formula  symmetry  system  functional  remark  result
monoclinic CaZrTi2O7  #5  -  B1WC  -  calculated smallest direct gap 5.399 eV
Pb2CdSSe2  I4mm  +1.6% biaxial strain in the (001) plane  hybrid DFT (HSE06)  -  calculated band gap 0.6 eV
CuCd2GaS4  Pmn21  on the lattice of CuCd2GaSe4  DFT (r2SCAN)  -  onset of strong absorption (10 per μm) 2.331 eV; reflectance at 589 nm 22.23 %; refractive index at 589 nm 2.747; refractive index at 193 nm 2.198; extinction coefficient at 193 nm 1.402
tetragonal AgBGeS4  #82  -  DFT-PBEsol  -  volume 19 Å³ per atom
cubic CeRu4Sb12  #204  -  rev-vdW-DF2  -  volume 25 Å³ per atom
double perovskite Sr2AlTaO6  #225  (110) in-plane biaxial strain of +1%  hybrid DFT (HSE06)  -  calculated band gap 4.7 eV
monoclinic Zn2HgP6F6  #12  -  vdW-DF-C09  -  bulk modulus 56 GPa
Hg7Cu  I4/mmm  -  DFT-PBEsol  without LO-TO splitting  top optical phonon 99 cm⁻¹
trigonal ordered SnS0.6Se1.2Te0.2  #156  -  rev-vdW-DF2  -  density 5.537 g/cm³; mean distance to the nearest neighbour 2.713 Å; lattice constant a 3.829 Å; lattice constant c 30.51 Å; mean distance from the Sn site to its 6 nearest neighbours 2.728 Å
TaMo3S7Te  P3m1  -  mBEEF  doubtful: it includes the strain energy of another functional's geometry  energy of formation -0.8 eV per atom
tetragonal FeSi5  #140  in the unit cell of FeGa5  HSE12  -  density of states within about 0.4 eV of the Fermi level 0.275 states/eV per atom; spin polarisation near the Fermi level 35.08 %; largest spin moment on one atom 3.164 μB
tetragonal InSn3  #122  -  rVV10  -  density of states within about 0.2 eV of the Fermi level 0.450 states/eV per atom
W3MoO12  I4mm  at 12 GPa  hybrid DFT (HSE06)  -  volume 13 Å³ per atom
B11 TiAu  P4/nmm  +1.5% biaxial strain in the (110) plane  TM  -  density of states within about 0.2 eV of the Fermi level 0.523 states/eV per atom; mean Fermi velocity 3.988 10⁵ m/s; energy relative to the unstrained cell 6.778 meV/atom; mean in-plane stress, positive in tension 4.575 GPa
monoclinic Mo2WNi3AlGe2  #6  -  DFT-PBEsol  -  volume 13 Å³ per atom
WTa2S4Se2  P-6m2  -4.5% biaxial strain in the (0001) plane  rSCAN  -  density of states within about 0.2 eV of the Fermi level 0.506 states/eV per atom